{"compound": "Sr2CeOsO6", "space_group": "P21/c", "method": "r²SCAN", "energy above hull [meV/atom]": 52, "cohesive energy [eV/atom]": 5.97, "density [g/cm³]": 7.04, "formation energy with spin-orbit coupling [eV/atom]": -2.705}
{"compound": "YInI6", "space_group": "C2", "method": "r2SCAN+rVV10", "electrons per atom (filled shells, Y 4d)": 1.7, "electrons per atom (filled shells, In 5s)": 1.0, "band centre from the valence band top (filled shells, In 5s) [eV]": -5.50, "electrons per atom (filled shells, In 5p)": 1.7, "electrons per atom (filled shells, I 5p)": 5.2, "band centre from the valence band top (filled shells, I 5p) [eV]": -1.42}
{"compound": "PdRhTi2", "space_group": "P4/mmm, #123", "method": "r²SCAN", "largest spin moment within a sphere [μB]": 0.48}
{"compound": "LiBaTiF6", "space_group": "C2/c", "method": "r2SCAN+U", "magnetic moment [μB per atom]": 0.11}
{"compound": "Ni2InGa", "space_group": "P4/mmm", "method": "r²SCAN", "states at the Fermi level per eV per atom of its element (Ni 3d)": 0.50, "states at the Fermi level per eV per atom of its element (In 5s)": 0.047, "states at the Fermi level per eV per atom of its element (In 5p)": 0.26, "states at the Fermi level per eV per atom of its element (Ga 4s)": 0.038, "states at the Fermi level per eV per atom of its element (Ga 4p)": 0.23}
{"compound": "CoGe2Tb2", "space_group": "C2/m, #12", "method": "r²SCAN", "net moment without 4f moments [μB per formula unit]": 0.00}
{"compound": "Cu4Gd4K2S9", "space_group": "C2/m, #12", "method": "r²SCAN", "hole mass (along b) [m_e]": 0.80, "hole mass (at 2° from a) [m_e]": 1.4, "hole mass (at 2° from the normal to the ab plane) [m_e]": 4.7}
{"compound": "FLi4O4V", "space_group": "Cc, #9", "method": "HSE", "calculated band gap [eV]": 5.73}
{"compound": "FrCmO2", "space_group": "P63/mmc, #194", "method": "r2SCAN shifted to the HSE06 gap", "refractive index at long wavelengths": 2.06, "electronic permittivity": 4.26, "refractive index at 589 nm": 2.12, "birefringence at long wavelengths": 0.087, "birefringence at 589 nm": 0.093, "Abbe number": 24}
{"compound": "Al2ScZr3", "space_group": "Pnma, #62", "method": "r²SCAN", "resistivity times mean free path along worst axis [×10⁻¹⁶ Ω m²]": 52.7}
{"compound": "Ga4ScV2", "space_group": "I4/mmm, #139", "method": "r²SCAN", "states at the Fermi level [per eV per atom]": 0.42}
{"compound": "Ba2Ag4ZnIn3", "space_group": "P-4m2", "method": "r²SCAN", "plasma frequency [eV]": 4.16, "rms Fermi velocity [×10⁵ m/s]": 4.98, "resistivity times mean free path [×10⁻¹⁶ Ω m²]": 15.7, "lowest plasma frequency [eV]": 3.75, "highest plasma frequency [eV]": 4.36, "resistivity times mean free path along best axis [×10⁻¹⁶ Ω m²]": 13.7}
{"compound": "TbCrO4 (terbium chromate(V))", "space_group": "I4122, #98", "method": "r2SCAN+U", "site moments without 4f moments (Cr) [μB]": 0.80}
{"compound": "P4PdSr3", "space_group": "Immm, #71", "method": "r²SCAN", "mean Bader charge (Sr) [e]": 1.42, "mean Bader charge (Pd) [e]": -0.24, "mean Bader charge (P) [e]": -1.01}
{"compound": "NaVS2", "space_group": "R3m", "method": "r²SCAN", "Curie Weiss temperature [K]": -162}
{"compound": "(H3O)Cl·H2O", "space_group": "P21/c", "method": "r2SCAN+rVV10", "bulk modulus [GPa]": 20}